First-principles data

DFT (r2SCAN) run on amorphous InGaZnO4 generated with a cooling rate of 270 K/ps, Zn atom (bonded to 3 O; to 4 O without the defect; 2.53 Å from the defect) at an O vacancy (charge 0; the missing O was bonded to 1 In, 1 Ga and 2 Zn; nearest metals Ga at 1.5 Å, In at 1.9 Å, Zn at 2.2 Å, Zn at 2.5 Å and In at 3.5 Å) (remark: such values missed their lab check; a learned potential made the glass) finished: ⁶⁷Zn quadrupolar coupling constant C_Q = 50.0 MHz, quadrupolar asymmetry = 0.19